Simulation summary

r2SCAN meta-GGA predicts that an O vacancy plus F close to the interface between amorphous Al2O3 and β-phase Ga2O3(-201) (3.3 Å into the β-Ga2O3 from interface 1) (remark: one site in one model; shallow levels aren't counted) has a stable charge across the gap of β-Ga2O3 of 1 e.